orthorhombic tridymite (SiO2) [C2221], +2% uniaxial strain along [001] / PBE / largest Si–ligand distance in the first coordination shell: 1.624 Å
GeSiO4 [C2221], +0.5% biaxial strain in the (010) plane / PBEsol / largest Si–ligand distance in the first coordination shell: 1.630 Å / out-of-plane strain normal to (010): -0.125 %
ZnSiSe3 [Cm], at 1.5 GPa / rVV10 / largest Si–ligand distance in the first coordination shell: 2.529 Å / relative volume change: -5.207 %
HfPt3Si4 [Pm], +0.8% uniaxial strain along [100] / r²SCAN / largest Si–ligand distance in the first coordination shell: 2.859 Å / strain averaged over the two transverse directions: -0.327 %
thortveitite-type scandium disilicate, (001) biaxial strain, ε = -2% / PBEsol / largest Si–ligand distance in the first coordination shell: 1.642 Å / out-of-plane strain normal to (001): 2.060 %
FeB-type hafnium monosilicide / PBEsol / largest Si–ligand distance in the first coordination shell: 2.872 Å
SnSi4Ge5 [Cm], uniaxial strain ε = -3% along [001] / r²SCAN / largest Si–ligand distance in the first coordination shell: 2.420 Å / strain averaged over the two transverse directions: 0.511 %
ZrTiSi2 [Pmn21], under 5 GPa / PBE / largest Si–ligand distance in the first coordination shell: 2.917 Å / relative volume change: -3.225 %
ZrTiSi4 [F222], (010) biaxial strain, ε = -1.6% / r²SCAN / largest Si–ligand distance in the first coordination shell: 3.303 Å / out-of-plane strain normal to (010): 0.406 %
VPt2Si3 [Pmc21], (001) biaxial strain, ε = +1.2% / r²SCAN / largest Si–ligand distance in the first coordination shell: 3.003 Å / out-of-plane strain normal to (001): -0.718 %
Co2PtSi6 [Immm], (100) biaxial strain, ε = -0.75% / PBEsol / largest Si–ligand distance in the first coordination shell: 2.961 Å / out-of-plane strain normal to (100): 0.692 %
Hf3Ni2Si3 [Cmcm], (001) biaxial strain, ε = -1% / PBE / largest Si–ligand distance in the first coordination shell: 2.862 Å / out-of-plane strain normal to (001): 0.710 %
ScSi2NbTe8 [Cm], uniaxial strain ε = -0.75% along [010] / PBEsol / largest Si–ligand distance in the first coordination shell: 2.728 Å
ZrPdSi2 [Pmn21] / PBEsol / largest Si–ligand distance in the first coordination shell: 2.917 Å
TiNbSi2 [Immm], (001) biaxial strain, ε = +1% / PBEsol / largest Si–ligand distance in the first coordination shell: 2.948 Å / out-of-plane strain normal to (001): -0.984 %
Zn3Pt3Si2 [Pmmm], under 4 GPa / PBEsol / largest Si–ligand distance in the first coordination shell: 2.777 Å / relative volume change: -2.166 %